Crystal; Space group; Case; Theory; Result
Hf1 O4 Sn1; C2/m, No. 12; -; SevenNet-l3i5 (machine-learned potential); ΔH_f -2.55 eV atom⁻¹
Al1 As2 Ga2 N1; I-4m2, No. 119; Pb(Ga), on 1 of 10 sublattice sites; DFT (PBEsol); "unit cell dimension a 3.775 Å; cell length c 15.92 Å; average bond length at the dopant site (2 nearest neighbors) 2.508 Å; relative change in mean atomic volume 2.764 %"